{"formula": "Al4CoCuO8", "sg": "#216", "xc": "DFT-PBEsol", "V/N [Å³/atom]": 9.4}
{"formula": "AlGaInSb3", "sg": "#44", "xc": "DFT (LDA)", "V/N [Å³/atom]": 29.9}